Compound & System & Theory & Remark & Total energy relative to the AbA BcB configuration in an applied out-of-plane field of -2 V/nm [meV per unit cell] & Total energy relative to the AbA BcB configuration in an applied out-of-plane field of -1 V/nm [meV per unit cell] & Total energy relative to the AbA BcB configuration in an applied out-of-plane field of -0.4 V/nm [meV per unit cell] & Total energy relative to the AbA BcB configuration in an applied out-of-plane field of 0 V/nm [meV per unit cell] & Total energy relative to the AbA BcB configuration in an applied out-of-plane field of 0.4 V/nm [meV per unit cell] & Total energy relative to the AbA BcB configuration in an applied out-of-plane field of 1 V/nm [meV per unit cell] \\
\hline
a parallel bilayer of WSe2 midway between AbA BcB and AbA CaC stacking & sites lettered from the bottom, anions in capitals, in an applied vertical field D/ε0, positive upward, atoms held fixed & r²SCAN+rVV10 & not checked against measurements & 14.84 & 14.60 & 14.46 & 14.36 & 14.26 & 14.10 \\
R-stacked bilayer WS2 halfway between the AbA BcB and AbA CaC stackings & stacking written from the bottom layer up, anion sites capitalized, field D/ε0 applied normal to the layers, positive toward the top, no relaxation in the field & rev-vdW-DF2 & not checked against measurements & 15.91 & 15.63 & 15.45 & 15.34 & 15.22 & 15.04 \\